First-principles data

| Formula | Case | Functional | Remark | log10 of the uptake rate ratio of Ru(0001) to SiOCH at 250 °C | log10 of the uptake rate ratio of Ru(0001) to SiOCH at 350 °C |
|---|---|---|---|---|---|
| pristine Ru(0001) against a methylated amorphous SiO₂ model of SiOCH bearing 2.8 Si-CH₃ and 1.4 OH groups per nm² | initial uptake of bis(ethylcyclopentadienyl)ruthenium after the inhibitor 1,2-ethanedithiol (100 Pa; a layer with a one-molecule gap in each cell wherever it stays), gas-phase precursor at a pressure of 10 Pa | transition-state theory on optB88-vdW//r²SCAN+rVV10 (no better than guessing on published processes) | r2SCAN+rVV10 missed its lab check on sticking probabilities; first steps on ideal surfaces, not a film's selectivity; one patch of a glass that a learned potential made; the slab may have a lower form; this approach missed its lab check on selectivity; uptake on Ru(0001) may be too high; uptake on SiOCH may be too high | 14.7 | 12.3 |